According to harmonic transition-state theory on RPBE//rev-vdW-DF2, the decomposition of CH$_3$O* to CH$_3$* and O* on the Sc/Si-terminated (010) surface of ScSi indexed with c < a < b has a log10 k$_{fwd}$ (s⁻¹) at 200 °C of -3.4, a log10 k$_{fwd}$ (s⁻¹) at 300 °C of -0.4 and a log10 k$_{fwd}$ (s⁻¹) at 400 °C of 1.7.
According to harmonic transition-state theory on RPBE//rev-vdW-DF2, CH$_3$CH$_2$C(O)CHCCC* → CH$_3$CHC(O)CHCCC* + H* on Ir(211) has a log10 k$_{fwd}$ (s⁻¹) at 200 °C of 0.7, a log10 k$_{fwd}$ (s⁻¹) at 300 °C of 2.7, a log10 k$_{fwd}$ (s⁻¹) at 400 °C of 4.2 and a log10 k$_b$ (s⁻¹ per site, unit coverages) at 300 °C of 2.6.